First-principles data

compound & symmetry & system & method & result \\
\hline
Ge3 Y1 & Cmcm, no. 63 & +2% [010] uniaxial strain & CHGNet 0.3.0 (machine-learned potential) & lowest optical-branch frequency at the BZ center (negative for an imaginary mode) -81.13 1/cm \\
Si2 Te1 & Cmcm, no. 63 & pressurized to 4 GPa & rVV10 & lowest optical-branch frequency at the BZ center (negative for an imaginary mode) 27.21 1/cm \\
Pb3Zn2Te5 & R3m & - & r2SCAN+rVV10 & lowest optical-branch frequency at the BZ center (negative for an imaginary mode) 17.68 1/cm \\
Ca1 H1 Mg1 Sb1 & P4/nmm, no. 129 & in the unit cell of CaMgBiH & LDA+SOC & lowest optical-branch frequency at the BZ center (negative for an imaginary mode) 87.29 1/cm \\
Sn2Ge7Si3 & P3m1 & - & PET-OMat-S (machine-learned potential) & lowest optical-branch frequency at the BZ center (negative for an imaginary mode) 34.84 1/cm \\
β-dicobalt diphosphate & - & - & GGA-PBEsol & lowest optical-branch frequency at the BZ center (negative for an imaginary mode) 59.90 1/cm \\
F1 Mg1 O1 & C2/m, no. 12 & - & r2SCAN+D3(BJ) & lowest optical-branch frequency at the BZ center (negative for an imaginary mode) 200.3 1/cm; ⟨ε_∞⟩ 2.437; zero-frequency electronic refractive index (directional average) 1.561 \\
EuPdGe3 & I4mm & - & r²SCAN & lowest optical-branch frequency at the BZ center (negative for an imaginary mode) 82.74 1/cm \\
thallium tetrafluoroaluminate & P4/mmm, no. 123 & - & GGA-PBEsol & lowest optical-branch frequency at the BZ center (negative for an imaginary mode) 12.20 1/cm \\
As1 Ga2 In2 Sb3 & Pmm2, no. 25 & - & GGA-PBEsol & lowest optical-branch frequency at the BZ center (negative for an imaginary mode) 37.74 1/cm \\
Hf1 La2 N1 & Immm, no. 71 & - & HSE & lowest optical-branch frequency at the BZ center (negative for an imaginary mode) 101.1 1/cm \\
Al2 As1 In4 Sb5 & P3m1, no. 156 & (0001)-plane biaxial strain: +1% & GGA-PBEsol & lowest optical-branch frequency at the BZ center (negative for an imaginary mode) 24.20 1/cm \\